First-principles data

r2SCAN predicts that Nb6CoGa3 (Amm2) has a total magnetic moment per atom of 0.0 μ_B/atom.
r2SCAN gives Rb3Ca2TaO6 (C2/m) a total magnetic moment per atom of 0.0 μ_B/atom.
HSE06 predicts that CsCuMo3O10 (P21/m) has a total magnetic moment per atom of 0.0 μ_B/atom.
r2SCAN+rVV10 gives RbCu2NbSe2S2 (P-4) a total magnetic moment per atom of 0.0 μ_B/atom.
HSE06 predicts that CsNd2CuSe4 (Cmcm) (remark: 4f moments left out) has a total magnetic moment per atom of 0.0 μ_B/atom.
r2SCAN+U predicts that TiWO5 (C2/m) has a total magnetic moment per atom of 0.0 μ_B/atom.
r2SCAN+rVV10 predicts that ScAsO4 (P21/c) has a total magnetic moment per atom of 0.0 μ_B/atom.
r2SCAN predicts that HfGe2 (Pmmn) has a total magnetic moment per atom of 0.0 μ_B/atom.
r2SCAN predicts that Ag32Cu15Ge2O4(PO4)15 (P1) has a total magnetic moment per atom of 0.0 μ_B/atom.
SCAN predicts that DyAlO3 (Pnma) (remark: 4f moments left out) has a total magnetic moment per atom of 0.0 μ_B/atom.
r2SCAN+D4 predicts that GaGeH3CO3 (P-31c) has a total magnetic moment per atom of 0.0 μ_B/atom.
r2SCAN+rVV10 predicts that Zn3BeTe4 (Pmn21) has a total magnetic moment per atom of 0.0 μ_B/atom.
r2SCAN predicts that Be2BPN4 (P21/c) has a total magnetic moment per atom of 0.0 μ_B/atom.
r2SCAN predicts that Sr2Ni2SiP (Cmc21) has a total magnetic moment per atom of 0.0 μ_B/atom.
r2SCAN+rVV10 predicts that CuNb3F18 (R-3) (remark: the magnetic order is undecided) has a total magnetic moment per atom of 0.1 μ_B/atom.
r2SCAN+rVV10 gives SnIr2Te2S (P21/c) a total magnetic moment per atom of 0.0 μ_B/atom.
r2SCANh predicts that Mg11HfBeSi11As24 (P1) has a total magnetic moment per atom of 0.0 μ_B/atom.
r2SCAN predicts that PdBi3 (R-3m) has a total magnetic moment per atom of 0.0 μ_B/atom.
r2SCAN gives LaCu3As2 (P-3m1) a total magnetic moment per atom of 0.0 μ_B/atom.
r2SCAN+U gives wulfenite (PbMoO4) (I41/a) a total magnetic moment per atom of 0.0 μ_B/atom.
r2SCAN+rVV10 gives W23Sn3Bi3 (Pma2) a total magnetic moment per atom of 0.0 μ_B/atom.
r2SCAN0 gives RbBa3TaO6 (R-3c) a total magnetic moment per atom of 0.0 μ_B/atom.
r2SCAN+rVV10 gives Zn3BeO4 (Pmn21) a total magnetic moment per atom of 0.0 μ_B/atom.
r2SCAN predicts that MoIr2 (P21/m) has a total magnetic moment per atom of 0.0 μ_B/atom.